| compound | symmetry | system | theory | remark | result |
|---|---|---|---|---|---|
| In7GaTe3Se5 | P3m1 | at 1.5 GPa | optB88-vdW | doubtful: the gap is so narrow that the bands may be crossed or inverted | computed band gap 0.09 eV |
| cubic MoNi7 | No. 225 | ε_biax = -3% in the (001) plane | MACE-MPA-0 (machine-learned potential) | - | energy relative to the unstrained cell 18.70 meV/atom; mean in-plane stress, positive in tension -9.527 GPa |
| La2Ag3Al | Fmmm | - | PBEsol | - | energy of formation -0.31 eV per atom |
| COSe | R3m | on the lattice of COS | DSH | - | computed band gap 6.98 eV |
| GeSiO4 | C2221 | - | PBEsol | without LO-TO splitting | top optical phonon 1094 cm⁻¹ |
| tetragonal AgCrRh6 | No. 123 | - | PBEsol | - | volume 13.6 Å³ per atom |
| MgGeN2 | R-3m | - | HSE06 | without LO-TO splitting | top optical phonon 716 cm⁻¹ |
| tetragonal NpS2 | No. 129 | - | HSE06 | - | density of states within about 0.2 eV of the Fermi level 0.264 states/eV per atom; spin polarisation near the Fermi level 44.70 %; largest spin moment on one atom 3.515 μB |
| rhombohedral Al2CoFe4 | No. 166 | - | MACE-MPA-0 (machine-learned potential) | - | energy of formation -0.26 eV per atom |
| orthorhombic MgNiZn10 | No. 44 | - | PBEsol | - | computed band gap 0.00 eV |
| tetragonal BaSe2Te | No. 99 | - | HSEsol | - | volume 30.3 Å³ per atom |
| rhombohedral HfN2Ti | No. 166 | P = 8 GPa | r2SCAN | - | computed band gap 0.00 eV |